Calculated properties

## In on W's site in amorphous W4N, mean over sites
DFT (r2SCAN) results
remark: a learned potential made the glass
Bader charge of In: 0.09 e
Bader volume of In: 16.4 Å³
magnetic moment of In: 0 μB
distance from In to its nearest atom: 2.54 Å

## a single Au adatom on monolayer MoTe2
HSE06//r2SCAN+rVV10 results
remark: the same calculation in r2SCAN+rVV10 missed its lab check on barriers
hopping diffusion barrier in the easiest direction: 0.140 eV

## SiF4 adsorbed on fluorinated bixbyite In2O3(111), with 3.4 bridging F per nm², coverage 0.56 per nm², intact
r2SCAN+rVV10 results
remark: a bond of the surface opens
net Bader charge on the adsorbate: 0.01 e
vacuum level shift on adsorption: 0.72 eV

## sixth intermediate in the aqueous cleavage of the Si-O bond of Si(NH2)2(OH)-OSiH3 (a cluster model of silicon oxynitride) by HF with HCl, 3 further explicit waters, etchant at 1 mol/L, its parts already together, associative path; at this point: adduct
B3LYP-D4/C-PCM results
Si-O distance (bond to the leaving group): 1.940 Å
Si-F distance (new bond): 1.698 Å
angle between the new bond and the bond to the leaving group: 82 degrees

## Ta (tantalum) [#229], Ir impurity
optB86b-vdW on r2SCAN geometries results
remark: the same calculation in r2SCAN missed its lab check
equilibrium activation energy of diffusion as an interstitial, from its most stable site: 4.76 eV

## a shorted capacitor of wurtzite Al0.67Sc0.33N (0001) between Mo(110) electrodes, 8 cation planes thick, ordered alloy with zigzag chains of the rarer cation, bcc Mo strained to fit the film, abrupt single-domain model, with Al in place of the metal of the electrode's first plane at its top interface, polarized away from the top interface
PBEsol on r2SCAN+rVV10 geometries results
remark: the same calculation in HSE06 missed its lab check; an electrode reconstructed
electron barrier (interface that the polarization points away from): 0.51 eV
electron barrier (interface that the polarization points toward): 1.21 eV
hole barrier (interface that the polarization points away from): 2.41 eV
hole barrier (interface that the polarization points toward): 1.71 eV

## supported Bi cluster (6 atoms) on clean TiO₂(110) in the rutile structure, most stable three-dimensional or standing geometry
r2SCAN+rVV10 results
remark: depends on the slab's thickness
shortest Bi-Bi distance within the cluster: 2.93 Å
shortest distance to a surface O atom: 2.18 Å
net Bader charge on the cluster: 1.51 e
net Hirshfeld spin moment on the cluster: 0.0 μB
adhesion energy against the free cluster frozen in this shape (positive if bound): 3.01 eV

## clean Ge(100)-p(2×2) surface with asymmetric dimers, Al atom (bonded to 3 Cl, and to Ge of the surface) of intact adsorbed AlCl3, adsorption density 0.78 nm⁻²
r2SCAN ΔSCF on r2SCAN+rVV10 geometries results
remark: not checked against measurements
core-level Al 2p3/2 binding-energy shift (relative to Al bonded to 3 Cl in gaseous AlCl3): -3.53 eV
initial-state part of the Al 2p3/2 shift (relative to Al bonded to 3 Cl in gaseous AlCl3): -1.10 eV
final-state (screening) part of the Al 2p3/2 shift (relative to Al bonded to 3 Cl in gaseous AlCl3): -2.43 eV

## Ru₂Al₃ [#139], scandium diffusion by exchange with a vacancy, substitutional on the Ru site, paired with a Ru vacancy, chemical potentials limited by the elemental phases or spontaneous vacancy formation, competing compounds neglected
DFT (r2SCAN) results
remark: this method missed its lab check; a structure wasn't relaxed in its final electronic state; an upper bound; diffusion in real samples may be far faster
activation energy of diffusion with equilibrium vacancies (Ru-rich): 5.33 eV
activation energy of diffusion with equilibrium vacancies (Al-rich): 3.42 eV

## zincblende zinc sulfide [#216], aluminum-sodium pair (Al_Zn–Na_Zn), charge state 0, Cs symmetry
HSE06 at r2SCAN's lattice results
remark: the defect has a further local mode, which wasn't calculated
mean distance from Al to 4 S neighbours (for the defect's Al, 64-site cell, one k-point): 2.259 Å

## monoclinic hafnium oxide, hafnium-site silver, charge -2, spin 1/2, about C1 symmetry, nucleus: O with 4 Hf at 2.10 to 2.27 Å, 4.47 Å from the atom with the most spin
hybrid DFT (HSE06) results
principal ¹⁷O hyperfine value (smallest in size): -2.72 MHz
principal ¹⁷O hyperfine value (middle in size): -2.78 MHz
principal ¹⁷O hyperfine value (largest in size): -9.29 MHz
core-polarization part of the isotropic ¹⁷O hyperfine coupling: 1.68 MHz

## clean Cu(111), C atom (bonded to O and 2 Co; one of 2 alike) of intact adsorbed Co2(CO)8, adsorption density 1.14 nm⁻²
PBEsol ΔSCF on r2SCAN+rVV10 geometries results
remark: its lab check passed, but had no case like this; at best metastable, as a reacted form is lower
core-level C 1s binding energy (from the Fermi level, calibrated to one measured line): 286.04 eV

## clean Ni(111), ordered monolayer of the carboxylic acid C7H5F9O2 (R-COOH → RCOO* + ½ H2, R = 1H,1H,2H,2H-perfluorohexyl), 3.21 × 10¹⁴ molecules/cm², 1 per cell
rev-vdW-DF2 results
remark: not checked against measurements; uncertain by about 0.2 μB
change in the ferromagnetic slab's spin moment on coating: 0.1 μB per molecule

## amorphous InGaO_x (In/Ga = 2/1), Ga atom (bonded to 5 O; 2.54 Å from the defect) at interstitial H (charge -1; as a hydroxyl; nearest metals Ga at 2.5 Å, In at 2.6 Å, In at 2.7 Å, Ga at 2.8 Å and In at 3.5 Å)
LAK on r2SCAN geometries results
remark: such values missed their lab check; a learned potential made the glass; it may ionize in a larger cell; metals trap two of the electrons, and in HSE06 such forms are almost never as stable as charge +1
quadrupole coupling C_Q of ⁷¹Ga: -12.4 MHz

## hexagonal 2H-MoTe₂ (P63/mmc) with Mo sites 3.12% occupied by Re (4.1×10²⁰ dopants/cm³), 3D bulk layered phase, charge-neutral ordered dopants, undoped r2SCAN+rVV10 cell, mm2 dopant site, no spin-orbit
r2SCAN on r2SCAN+rVV10 geometries results
remark: not checked against measurements; another form is close in energy, and other methods may prefer it
shift of the valence band edge on doping (aligned at the host's cores): -0.014 eV
spectral weight kept by the valence band edge: 96 %
share of the valence band edge on Re: 2.3 %
spin splitting of the valence band edge (minority minus majority): 0.031 eV
shift of the conduction band edge on doping (aligned at the host's cores): -0.013 eV
spectral weight kept by the conduction band edge: 89 %

## RuF₃/RuAl(110) with mixed Al/Ru termination
r2SCAN+rVV10//rev-vdW-DF2 results
remark: the same calculation in rev-vdW-DF2 missed its lab check on binding energies; the slab's lower magnetic state isn't used
harmonic free energy of adsorption at 10 Pa (200 °C): -3.70 eV
harmonic free energy of adsorption at 10 Pa (300 °C): -3.39 eV
harmonic free energy of adsorption at 10 Pa (400 °C): -3.09 eV

## bare TiN(100), surface Ti atom (bonded to H and 5 N; level with the adsorbate-free surface's top heavy atom) beside reacted BuPO3H2 (split into C4H10O3P (on Ti) and H (on Ti)), coverage 0.56 per nm²
r2SCAN ΔSCF on r2SCAN+rVV10 geometries results
remark: its lab check passed, but had no case like this; other products may be lower
core-level Ti 2p3/2 binding-energy shift (relative to the substrate's own line): 0.23 eV
initial-state part of the Ti 2p3/2 shift (relative to the substrate's own line): 0.22 eV
final-state (screening) part of the Ti 2p3/2 shift (relative to the substrate's own line): 0.01 eV

## initially bare ZrN(100), after adsorbing 1.2 Cl per nm², removal of one surface atom as ZrCl(g), 0.84 nm² cell
RPBE//r2SCAN+rVV10 results
remark: not checked against measurements; an upper bound
removal energy (at the easiest site found, with any ligands taken from the surface): 7.66 eV

## O₂ on the DMBD-covered Ru(101̄5) surface (1.2 DMBD nm⁻²), 1.69 nm² cell, dmbd: 2,3-dimethylbutadiene
optB88-vdW//rev-vdW-DF2 results
remark: the same calculation in rev-vdW-DF2 missed its lab check on clean surfaces; an adsorbed state may be short-lived; it may split as it lands
adsorption energy (negative if bound): -2.96 eV

## clean Al(111), F atom (bonded to Al of the surface; one of 2 alike) of reacted NF3 (split into N (on Al) and 3 × F (on Al)), adsorption density 0.91 nm⁻²
RPBE ΔSCF on r2SCAN+rVV10 geometries results
remark: its lab check passed, but had no case like this; other products may be lower
core-level F 1s binding energy (from the Fermi level, calibrated to one measured line): 684.28 eV

## 4H-silicon carbide, boron-magnesium pair (B_C–Mg_Si), C(k) and Si(k) sites, spin moment 2 μB in the +1 charge state and 1 μB in the 0 charge state, with the 0 state in a metastable geometry
HISS results
remark: one charge is never the lowest (negative U); such values missed their lab check
emission width at 0 K (electron capture at charge +1): 0.36 eV
emission width at 0 K (hole capture at charge 0): 0.39 eV

## SiO2 on Si(111), Si atom (bonded to 4 O at 1.59 to 1.75 Å; 2.3 Å from the defect's centre; 1.8 Å into the amorphous SiO2 from the interface) at interstitial H (charge +1; 1.4 Å into the amorphous SiO2 from the interface) in a stack
PBEsol ΔSCF on HSE06 geometries results
remark: atoms' shifts narrowly missed their lab check; one small model of the interface; the frozen core made Si's shifts 12% too large in test molecules
core-level Si 2p binding-energy shift (relative to the same atom without the defect): 1.29 eV
initial-state part of the Si 2p shift (relative to the same atom without the defect): 1.31 eV
final-state (screening) part of the Si 2p shift (relative to the same atom without the defect): -0.02 eV

## amorphous InGaZnO₄ quenched at 270 K/ps, O atom (neighbours Zn at 1.90 Å (which has 4 O), In at 2.00 Å (3 O), In at 2.07 Å (5 O); 3.54 Å from the defect) at an O vacancy holding one H (charge 0; as H on metal; the missing O was bonded to 1 In and 3 Zn; nearest metals Zn at 1.9 Å, Zn at 2.1 Å, Zn at 2.3 Å, In at 2.5 Å and Ga at 3.7 Å)
HSE06 on r2SCAN geometries results
remark: a learned potential made the glass; the structure isn't a minimum in HSE06; this form is never the stable one in HSE06
net s spin on the atom (in its PAW sphere): 0.006 electrons
net p spin on the atom (in its PAW sphere): 0.055 electrons

## H-passivated InN(0001) (2×2) surface with N adatoms, reaction CH3(g) + H* → CH4(g) (abstraction by a radical) at a surface N adatom, 1.30 nm² slab cell
rev-vdW-DF2//r2SCAN+rVV10 results
remark: not checked against measurements
reaction energy (from the separated reactants to the separated products): -0.06 eV
reaction energy (from the separated reactants to the adsorbed products, before desorption): -0.15 eV
desorption energy of the gaseous product: 0.09 eV

## ceria (CeO₂) [#225], cerium-site scandium, spin magnetic moments of 1 and 0 μB in charge states 0 and -1, respectively
DD-r2SCAN results
remark: from an extrapolated curve; such values missed their lab check
relaxation energy (charge 0, from the geometry of charge -1): 0.96 eV
Huang Rhys factor (charge 0, from the geometry of charge -1): 28

## IrAl [#221], iridium-site lanthanum
RPBE on r2SCAN geometries results
remark: not checked against measurements; may not be converged with the cell's size
solution energy (against bulk La and bulk Ir): 5.69 eV

## aqueous hydrolysis by water of the Hf-O bond in the hafnium silicate cluster model HfF₃-OSi(OH)₃, +3 explicit H2O, pure H2O, hydrolysis
ωB97M-V/SMD//B3LYP-D4 results
remark: this method missed its lab check; includes the metal's uptake of water; the metal may hold too few waters; forms with a further bridge, which can be much lower, were left out
electronic energy of the transition state relative to the separated reactants (Hf-O breaks): -96.6 kJ/mol

## ZrSi2 [Cmcm], dissolved Ti, rich limits set by the pure elements or spontaneous vacancies, ignoring other compounds
DFT (r2SCAN) results
remark: this method missed its lab check
equilibrium activation energy of diffusion by Zr vacancies, from its most stable site (Zr-rich): 8.49 eV
equilibrium activation energy of diffusion by Zr vacancies, from its most stable site (Si-rich): 6.42 eV

## gaseous BH2(NHMe), name: (methylamino)borane
binary-encounter-Bethe (BEB) theory on G0W0 levels//ωB97X-D3(BJ) results
remark: this method missed its lab check
peak total electron-impact ionization cross section: 8.11 Å²

## O vacancy near the interface of Hf₀.₅Zr₀.₅O₂/SiO₂ on the Si(001) substrate, depth 0.9 Å into a-Hf₀.₅Zr₀.₅O₂ from the second SiO₂–Hf₀.₅Zr₀.₅O₂ interface (interface 3), mixed 1 Si + 2 Zr coordination
HISS results
remark: one site in one model; one charge is only metastable; the same calculation in HSE06 missed its lab check
transition level above valence band of Si (+1/0): -0.08 eV

## reaction of the NH₂O⁻ anion with SiH(GeH₃)₂–GeH₃ (model compound for SiGe) that cleaves the Si–Ge linkage in water, 3 extra explicit H2O, [etchant] = 1 M, associative pathway
ωB97M-V/C-PCM//B3LYP-D4 results
remark: this method missed its lab check; no saddle was found, so a constrained structure stands in for it
Gibbs energy of the first transition state relative to the separated reactants (Si-O forms, 25 °C): 33.2 kJ/mol
Gibbs energy of the second transition state relative to the separated reactants (Si-Ge breaks, 25 °C): 23.8 kJ/mol

## C-type yttrium oxide, hafnium-oxygen pair (Hf_Y–Oᵢ), S = 1/2 center of charge 0 and roughly C1 symmetry, on the Y site coordinated by 6 O at 2.28 Å on average
hybrid DFT (HSE06) results
remark: this charge is never the stable one
net spin on all the Hf atoms: -0.01 electrons
net spin on all the O atoms: 1.01 electrons
net spin on all the Y atoms: 0.00 electrons